DFT results

Compound & Symmetry & Case & Method & Remark & Result & experimental value \\
\hline
ferroelectric LiNbO3 & R3c & Se at the O position, 1-in-24 replacement & DFT-r2SCAN & - & lattice parameter along the a axis 5.264 Å; lattice parameter c 14.16 Å; mean distance between the dopant and its 4 nearest neighbours 2.453 Å; lattice volume change on a per-atom basis 5.534 % & - \\
SrMgPd2 & R-3m & (10-10) face, d_slab = 7.8 Å & DFT (LDA) & doubtful & DOS near E_F (about ±0.2 eV) 0.518 states/eV per atom & - \\
FeSeO3F & P21/c & N substituting for O (site 1 of 3), 1 in 24 & PBEsol+DMFT & not the ground state & largest persistent d-electron local moment in the paramagnet 4.744 μB; max. d-shell μ_inst 4.768 μB & - \\
La2Au3AgSi4 & P-4m2 & In at the Au position (5-fold site), 1-in-12 replacement & DFT-PBEsol & - & energy of substitution 1.5 eV & - \\
Y3FeAg & P21/m & (010) face, d_slab = 3.8 Å & DFT-r2SCAN & - & DOS near E_F (about ±0.2 eV) 0.813 states/eV per atom & - \\
ZrTiN & C2/m & (001) face, d_slab = 14.8 Å & r2SCAN+SOC & - & work function Φ 3.7 eV & - \\
K2SnBr4 & C2/m & (100) face, d_slab = 18.6 Å & GW (G0W0 from r2SCAN) & - & calculated energy band gap 4.3 eV & - \\
Ir2Rh3 & P21/m & (010) surface, 3.8 Å film & DFT-r2SCAN & - & γ_surf 2.8 J/m² & - \\
ordered Sc0.5Al0.5N & P4mm & Ca at the Sc position (site 1 of 3), 1-in-12 replacement & DFT-PBEsol & - & energy of substitution 4.2 eV & - \\
D03 Cu3Al & - & vanadium at the Al position, 1-in-8 replacement & r2SCAN+rVV10 & doubtful & energy of substitution 1.6 eV & - \\
CdO & Pm-3n & (111) face, d_slab = 5.4 Å & DFT-r2SCAN & - & γ_surf 0.7 J/m² & CdO (Fm-3m): mean surface energy = 0.5 J/m² (rough surface enthalpy from heat of dissolution of powder, heat of solution calorimetry) \\
CuSn2SeS3 & R-3m & neutral interstitial C atom, 28-atom cell, chemical potentials of the pure elements & DFT-HSE06 & doubtful: it includes the strain energy of another functional's geometry & defect formation energy 2.9 eV & - \\